Calculated properties

compound & space group & functional & calculated energy by which the lowest direct gap exceeds the band gap with the DD-RSH-CAM functional [eV] \\
\hline
AgInF4 & R-3m & DD-RSH-CAM with spin-orbit coupling & 0.00 \\
Zn2Ti3O8 (zinc titanium oxide) & P6_3mc & DD-RSH-CAM with spin-orbit coupling & 0.10 \\
AgPS4 & P-1 & DD-RSH-CAM with spin-orbit coupling & 0.36 \\
Sr2(C2O4)(O2) & Cmmm & DD-RSH-CAM with spin-orbit coupling & 0.27 \\
YAP (YAlO3) & - & DD-RSH-CAM with spin-orbit coupling & 0.00 \\
HgCd3Te4 & P-43m & DD-RSH-CAM with spin-orbit coupling & 0.00 \\
AlPO4 & P4_2/mmc & DD-RSH-CAM & 0.10 \\
Sr2O(O3) & Cmcm & DD-RSH-CAM with spin-orbit coupling & 0.00 \\
niningerite (MgS) & - & DD-RSH-CAM & 0.97 \\
BaW2O7 & C2/c & DD-RSH-CAM with spin-orbit coupling & 0.08 \\
Zn3TeS2 & P3_1 & DD-RSH-CAM with spin-orbit coupling & 0.00 \\
NbO2F & Cc & DD-RSH-CAM with spin-orbit coupling & 0.00 \\